AlRh (Pm-3m), Au atom occupying an Al lattice site; r2SCAN; Bader charge of Au -0.57 e; magnetic moment of Au 0 μB; relaxation volume 5.9 Å³; shortest Au-Rh distance 2.68 Å; shortest Au-Al distance 2.95 Å
Al diffusion along the coincidence interface of Rh(111) with Al-terminated α-Al2O3(0001), 3:1 heterointerface supercell, azimuthal angle 30°, misfit strain of -2.2% and -2.2% accommodated in Al2O3; r2SCAN (remark: this method missed its lab check; an idealized interface; the cell's two interfaces act on each other across the thin layer); activation energy including any defect formation (along [-101]) 1.97 eV; activation energy including any defect formation (along [1-21]) 1.97 eV; activation energy in the easiest direction minus the bulk's -1.50 eV; activation energy in the easiest direction minus the bulk's, plus the segregation energy -1.89 eV
a-InGaZnO (In:Ga:Zn = 5:1:3), defect-free; r2SCAN with semicore states (remark: such values missed their lab check; a learned potential made the glass); mean size of the quadrupole coupling C_Q of ¹⁷O (mean over 6 quenched samples) 2.99 MHz; mean size of the quadrupole coupling C_Q of ¹⁷O (lowest of 6 quenched samples) 2.79 MHz; mean size of the quadrupole coupling C_Q of ¹⁷O (highest of 6 quenched samples) 3.10 MHz; scatter (1σ) of the mean size of the quadrupole coupling C_Q of ¹⁷O (over 6 quenched samples) 0.12 MHz; mean size of the quadrupole coupling C_Q of ⁶⁷Zn (mean over 6 quenched samples) 21.4 MHz; mean size of the quadrupole coupling C_Q of ⁶⁷Zn (lowest of 6 quenched samples) 20.2 MHz
alpha-quartz GeO2, F atom occupying an O lattice site complexed with a F atom occupying an O lattice site, charge +1, spin 1/2, about C1 symmetry, nucleus: Ge with 4 O at 1.73 to 1.74 Å, 3.39 Å from the atom with the most spin; r2SCAN on HSE06 geometries (remark: this charge is never the stable one; the isotropic part lacks core polarization); isotropic ⁷³Ge hyperfine coupling a -34.2 MHz; axial ⁷³Ge hyperfine coupling b (A∥ = a + 2b) -1.59 MHz
low-density amorphous structure of InGaZnO4 at 5.24 grams per cubic centimetre, O atom (neighbours Zn at 1.95 Å (which has 4 O), Zn at 2.06 Å (4 O), In at 2.13 Å (5 O), In at 2.26 Å (4 O); 3.2 Å from the defect) at an O vacancy holding one H (charge 0; as H on metal; the missing O was bonded to 2 In and 1 Ga; nearest metals Ga at 2.0 Å, In at 2.3 Å, In at 2.9 Å, Ga at 3.0 Å and In at 3.5 Å); LAK on r2SCAN geometries (remark: not checked against measurements; a learned potential made the glass; it may ionize in a larger cell; this form is never the stable one in HSE06); isotropic ¹⁷O hyperfine coupling -104 MHz; principal ¹⁷O hyperfine value (smallest in size) -96.0 MHz; principal ¹⁷O hyperfine value (middle in size) -96.0 MHz; principal ¹⁷O hyperfine value (largest in size) -121 MHz
the aqueous cleavage of the Hf-N bond of HfF3-NH2 (a cluster model of the oxidised surface of a nitride of Hf) by H2O2 (keeping its O-O bond), 3 further explicit waters, etchant at 1 mol/L, a path on which the metal first binds the new group; ωB97M-V/SMD//B3LYP-D4 (remark: this method missed its lab check; includes the metal's uptake of water; the metal may hold too few waters); Gibbs energy of the product complex relative to the separated reactants (25 °C) -166.7 kJ/mol
Cl-adsorbed diamond(100) (θ = 19.8 Cl/nm², clean starting surface: 2×1, symmetric dimers), removal of one surface atom as CCl4(g), surface area of 1.01 nm² per cell; r2SCAN+rVV10 (remark: not checked against measurements; a rebuilt layer, which a real surface needn't reach; an upper bound; r2SCAN+rVV10's magnetism here may be an artefact); removal energy (at the easiest site found, with any ligands taken from the surface) 1.72 eV
•Ge≡Si3 dangling-bond center close to the SiO2/relaxed Si0.75Ge0.25(001) interface, 0.5 Å into the Si0.75Ge0.25 from interface 2, total charge 0, reaction: Ge• + NH3 → Ge-NH2 + H; HSE06 (remark: one path at one site in one model; the bonds that change differ from those named; the released atom ends up bonded, not free; an end point may not be fully relaxed; the products have a lower arrangement; not checked against measurements); reverse barrier 0.40 eV
monoclinic HfO2 (P21/c), C atom occupying an O lattice site complexed with a S atom occupying an O lattice site, charge +2, on the O site with 3 Hf at 2.04 to 2.14 Å, atom: S with 1 C at 1.84 Å and 6 Hf at 2.41 to 3.35 Å, part of the defect; r2SCAN ΔSCF (remark: such values missed their lab check, which had only other elements); core-level S 2p binding-energy shift (relative to S on O's site at charge 0) 1.76 eV; initial-state part of the S 2p shift (relative to S on O's site at charge 0) 1.86 eV; final-state (screening) part of the S 2p shift (relative to S on O's site at charge 0) -0.10 eV
amorphous In-Ga-O with In:Ga = 1:1, In atom (bonded to 4 O and 1 H; to 5 O without the defect; 2.12 Å from the defect) at an O vacancy holding one H (charge +1; as H on metal; the missing O was bonded to 1 In and 2 Ga; nearest metals Ga at 1.9 Å, In at 2.2 Å, Ga at 2.4 Å, Ga at 2.9 Å and Ga at 3.5 Å); LAK on r2SCAN geometries (remark: such values missed their lab check, which had only other elements; a learned potential made the glass); quadrupole coupling C_Q of ¹¹⁵In 141 MHz
Cl/1T-PtSe2 monolayer (single adatom); r2SCAN+rVV10 (remark: not checked against measurements); adsorption energy from the free atom (negative if bound) -1.285 eV
the reaction Ni(iPr-amd)2* → Ni(CH3CH(CH2)NC(CH3)NCH(CH3)CH3)(iPr-amd)* + H* on Al/Ni-terminated NiAl(110) precovered with 8.5 H per nm², 1.64 nm² cell, iPr-amd: N,N'-diisopropylacetamidinate; rev-vdW-DF2 (remark: this method missed its lab check on clean surfaces' barriers; the barrier may be too low, as DFT didn't follow the whole path); activation barrier from the adsorbed reactant 1.14 eV
bixbyite Y2O3, Co atom occupying an Y lattice site, Y site, CN = 6 (O), d_avg = 2.28 Å, M = 3 μB (q = +1), 4 μB (q = 0), metastable at q = +1; HISS + one-dimensional multiphonon theory with HSE06 coupling (remark: the same atoms are lower as another defect; the host also self-traps holes; near or past the s-wave limit, so it only shows fast capture; such values missed their lab check badly, and real capture can be far faster); direct multiphonon capture cross-section at 300 K (hole capture at charge 0) 2e-14 cm²
a shorted capacitor of polar (Pca21) Hf0.5Zr0.5O2 (001) between Mo(110) electrodes, 8 cation planes thick, ordered alloy, bcc Mo strained to fit the film, abrupt single-domain model, polarization counted from cubic fluorite, with Ta in place of the metal of the electrode's first plane at its top interface, polarized toward the top interface, planes counted from the interface that the polarization points away from; r2SCAN+rVV10 (remark: not checked against measurements); density of states at the Fermi level in cation plane 1 0.091 per eV per cation; density of states at the Fermi level in cation plane 2 0.0053 per eV per cation; density of states at the Fermi level in cation plane 3 0.00030 per eV per cation; density of states at the Fermi level in cation plane 4 2.9e-05 per eV per cation; density of states at the Fermi level in cation plane 5 0.00010 per eV per cation; density of states at the Fermi level in cation plane 6 0.0012 per eV per cation
gaseous Mg(OiPr)2, name: diisopropoxomagnesium; ωB97M-V without VV10//ωB97X-D3(BJ) (remark: not checked against measurements); mean static electronic polarizability 15.8 Å³
pristine Ir(111), adsorbed product of the step RuO4 → RuO3* + O*, coverage = 0.98/nm2; r2SCAN on r2SCAN+rVV10 geometries (remark: the product may have lower forms); work function with the adsorbate 5.92 eV
Zr monomer at a close-packed step on V(110); transition-state theory on RPBE with PBEsol's prefactor (remark: the same calculation in r2SCAN+rVV10 missed its lab check on barriers); rate per path of hopping on the terrace (25 °C) 2.1e+10 s⁻¹; rate per path of hopping on the terrace (100 °C) 5.2e+10 s⁻¹
a-InGaZnO (In:Ga:Zn = 2:1:1), Ga atom (bonded to 5 O at 1.88 to 2.10 Å) (the lower in coupling of 2 such), quenched, defect-free, sample ID 8; LAK on r2SCAN geometries (remark: such values missed their lab check; a learned potential made the glass); quadrupole coupling C_Q of ⁷¹Ga -18.7 MHz
bare Cu(100), surface Cu atom (bonded to 8 Cu, and to O of the adsorbate; 0.1 Å above the adsorbate-free surface's top heavy atom) beside intact adsorbed HCOOH, coverage 0.99 per nm²; PBEsol ΔSCF on r2SCAN+rVV10 geometries; core-level Cu 2p3/2 binding energy (from the Fermi level, calibrated to one measured line) 932.39 eV; core-level Cu 2p3/2 binding-energy shift (relative to the substrate's own line) -0.42 eV
adsorbate-free β-Si3N4(0001), Si atom (in H6NSi3; bonded to 2 H and N, and to N of the surface; Si-N 1.76 Å, Si-surface N 1.78 Å; one of 2 alike) of reacted trisilylamine (split into H6NSi3 (on N and Si) and 3 × H (on Si)), coverage = 0.67/nm2; HSE06 ΔSCF on r2SCAN+rVV10 geometries (remark: its lab check passed, but had no case like this; the surface is metastable, as it has a lower form; other products may be lower); core-level Si 2p3/2 binding energy (from the vacuum level of the adsorbate-free surface, calibrated to one measured line) 107.49 eV; core-level Si 2p3/2 binding-energy shift (relative to the substrate's own line) 0.68 eV
a-Al2O3 on a-InGaZnO4, O atom (bonded to 3 Al at 1.79 to 1.94 Å; 2.8 Å from the defect's centre; 4.5 Å into the amorphous Al2O3 from the interface) at an O vacancy with added N (charge -1; 2.6 Å into the amorphous Al2O3 from the interface) in a stack; r2SCAN ΔSCF on HSE06 geometries (remark: atoms' shifts narrowly missed their lab check; one small model of the interface; includes a wider rearrangement of the stack); core-level O 1s binding-energy shift (relative to the mean line inside the amorphous Al2O3 without the defect) -0.19 eV
O vacancy near the o-HfO2(100)/a-SiO2 interface, 0.6 Å deep in the a-SiO2 layer measured from interface 1, bonded to 1 Hf and 1 Si; HSE06 (remark: one site in one model; the carrier is trapped on other atoms nearby; not converged with the cell's size; this method missed its lab check); transition level above valence band of orthorhombic HfO2 (0/-2) 5.39 eV; transition level below conduction band of orthorhombic HfO2 (0/-2) 0.64 eV; transition level above valence band of amorphous SiO2 (0/-2) 5.94 eV; transition level below conduction band of amorphous SiO2 (0/-2) 1.53 eV
antiparallel bilayer HfS2 sliding from AbC AcB to AbC BaC stacking, strain: +2% biaxial, stacking order: bottom → top, anions: uppercase; optB86b-vdW (remark: not checked against measurements); peak interlayer shear stress 247 MPa
near-interface Ge dangling bond with two Si and one Ge back-bonds at SiO2 on strain-relaxed Si0.25Ge0.75(001), 1.4 Å into the Si0.25Ge0.75 from interface 1, total charge 0, reaction: Ge• + NH3 → Ge-NH2 + H; HSE06 + transition-state theory with a kT/h prefactor (remark: one path at one site in one model; the bonds that change differ from those named; the released atom ends up bonded, not free; an end point may not be fully relaxed; the products have a lower arrangement; not checked against measurements); log10 of the zero-point-corrected reverse rate per second (at 125 °C) 1.9; log10 of the zero-point-corrected reverse rate per second (at 400 °C) 6.7